Computed values

Calculations on rutile TiO2 with 2 Ti replaced by Lu and 1 oxygen vacancy in a supercell of 16 formula units (lowest-energy config. found, stress σ = 0, s.g. P1) with r2SCAN+rVV10 (remark: not checked against measurements; the rutile cell can't hold a distortion that may lower it) yield a mean bond length of Ti of 1.933 Å, a shortest bond of Ti of 1.762 Å, an effective coordination number of Ti of 5.4, a largest displacement of Ti from its ideal site of 0.44 Å, a mean bond length of Lu of 2.165 Å and a shortest bond of Lu of 2.126 Å.
Calculations on the band of the bend of OH bonded to Hf (one mode per cell) at the reacting site before the step OH* + CF3COOH → O2CCF3* + H2O on hydroxylated m-HfO2(-111) with 2.3 terminal and 2.3 bridging OH groups per nm² (1.3 nm² per periodic cell) with r2SCAN+rVV10 (remark: such values missed their lab check in r2SCAN+rVV10) yield a harmonic wavenumber of 689 cm-1.
Calculations on an adlayer of atomic B on Ru(10-11) (0.93 nm² cell) with rev-vdW-DF2 yield a work function (11.9 per nm²) of 5.04 eV, a mean Bader charge per adsorbate (11.9 per nm²) of -0.03 e, a work function (15.1 per nm²) of 5.02 eV, a mean Bader charge per adsorbate (15.1 per nm²) of -0.03 e, a work function (17.3 per nm²) of 5.21 eV and a mean Bader charge per adsorbate (17.3 per nm²) of -0.05 e.
With r2SCAN molecular dynamics, we obtain for one impact of a neutral 14.3 eV Xe atom on clean (111) surface of platinum (projectile launched 45° from the normal, aimed to miss one top-layer platinum atom by 1.53 Å and another by 1.54 Å, 0 K substrate, depths taken from the highest host atom, negative above it) (remark: one trajectory, not a mean) a gain in potential energy (at 86.7 fs) of 4.57 eV, a gain in potential energy (at 90.3 fs) of 4.46 eV, a gain in potential energy (at 128.8 fs) of 3.91 eV, a gain in potential energy (at 184.9 fs) of 3.46 eV, a gain in potential energy (at 239.8 fs) of 3.60 eV and a gain in potential energy (at 276.5 fs) of 2.78 eV.
With RPBE on r2SCAN geometries, we obtain for Mo interstitial in a-W64B20N16 (relaxed from the largest voids, site-averaged) (remark: not checked against measurements; a learned potential made the glass) a solution energy (against bulk Mo) of 0.57 eV.
With rev-vdW-DF2, we obtain for the reaction CH2NH2* → CH2* + NH2* on Si-terminated tetragonal MoSi2(112) (remark: not checked against measurements) a reaction energy (each species adsorbed separately) of -0.76 eV.
With binary-encounter-Bethe (BEB) theory on Hartree-Fock orbitals with an ωB97M-V threshold, we obtain for gaseous PdOCl (name: chlorooxopalladium) (remark: not checked against measurements; its ionization threshold is unsure; Hartree-Fock's electronic state may differ from DFT's) a total electron-impact ionization cross section at 12 eV of 0.327 Å², a total electron-impact ionization cross section at 15 eV of 1.38 Å², a total electron-impact ionization cross section at 20 eV of 3.39 Å², a total electron-impact ionization cross section at 30 eV of 6.15 Å², a total electron-impact ionization cross section at 50 eV of 8.54 Å² and a total electron-impact ionization cross section at 70 eV of 9.15 Å².
With r²SCAN, we obtain for an O atom (bonded to 1 In and 2 Ga at 1.84 to 2.11 Å) (the higher in coupling of 2 such) in a-InGaZnO4 at a low density of 4.75 g/cm³ (undefected host, quenched structure no. 5) (remark: such values missed their lab check; a learned potential made the glass) a quadrupole coupling C_Q of ¹⁷O of 5.39 MHz and a field-gradient asymmetry η of 0.41.
Calculations on a single Si atom adsorbed on Cu(111) with GGA-PBEsol (remark: not checked against measurements) yield an adsorption energy from the free atom (negative if bound) of -4.309 eV.
With PBEsol on HSE06 geometries, we obtain for iron incorporated on the aluminum sublattice in α-alumina (charge -1, spin 2, about C1 symmetry, nucleus: Al with 6 O at 1.82 to 1.99 Å, 3.16 Å from the atom with the most spin) (remark: the isotropic part lacks core polarization) an isotropic ²⁷Al hyperfine coupling a of 2.35 MHz and an axial ²⁷Al hyperfine coupling b (A∥ = a + 2b) of 0.66 MHz.
Calculations on gaseous TiCp(NMe2) (name: (cyclopentadienyl)(dimethylamido)titanium) with r2SCAN-D4//ωB97X-D3(BJ) (remark: not checked against measurements; a ground state's spin is unsure; more diffuse functions might bind the anion more) yield an adiabatic electron affinity of 0.28 eV and an anion vertical detachment energy of 0.37 eV.
Calculations on an O atom (neighbours In at 2.04 Å (which has 6 O), In at 2.06 Å (5 O), In at 2.07 Å (3 O); 3.63 Å from the defect) at an O vacancy (charge 0; the missing O was bonded to 4 In; nearest metals In at 1.8 Å, In at 2.2 Å, In at 2.3 Å, In at 2.4 Å and Ga at 3.6 Å) in indium gallium oxide (amorphous, 3 In per 1 Ga) with r2SCAN ΔSCF (remark: not checked against measurements; a learned potential made the glass) yield a core-level O 1s binding-energy shift (relative to its element's mean in the defect-free film) of -0.54 eV.